ωB97M-V//ωB97X-D3(BJ) gives gaseous MoCp2F (name: bis(cyclopentadienyl)fluoromolybdenum) a ΔE_relax (anion, neutral geometry → anion geometry) of -0.32 eV.
ωB97M-V//ωB97X-D3(BJ) predicts that gaseous MoCl(NMe2) (name: chloro(dimethylamido)molybdenum) (remark: a ground state's spin is unsure) has a ΔE_relax (anion, neutral geometry → anion geometry) of -0.17 eV.
ωB97M-V//ωB97X-D3(BJ) gives gaseous LaF2 (name: lanthanum difluoride) (remark: the ion may have a lower form) a ΔE_relax (anion, neutral geometry → anion geometry) of 0.03 eV.
ωB97M-V//ωB97X-D3(BJ) predicts that gaseous Zr(NEt2)2 (name: bis(diethylamido)zirconium) (remark: a ground state's spin is unsure; spin-contaminated) has a ΔE_relax (anion, neutral geometry → anion geometry) of -0.10 eV.
ωB97M-V//ωB97X-D3(BJ) predicts that gaseous HfBr (name: hafnium monobromide) has a ΔE_relax (anion, neutral geometry → anion geometry) of -0.11 eV.
ωB97M-V//ωB97X-D3(BJ) predicts that gaseous Al(SH) (name: (sulfanyl)aluminium) (remark: more diffuse functions might bind the anion more) has a ΔE_relax (anion, neutral geometry → anion geometry) of -0.08 eV.
ωB97M-V//ωB97X-D3(BJ) gives gaseous MoOCl (name: chlorooxomolybdenum) (remark: a ground state's spin is unsure) a ΔE_relax (anion, neutral geometry → anion geometry) of -0.04 eV.
ωB97M-V//ωB97X-D3(BJ) gives gaseous MoO2I (name: iododioxomolybdenum) (remark: spin-contaminated) a ΔE_relax (anion, neutral geometry → anion geometry) of -0.48 eV.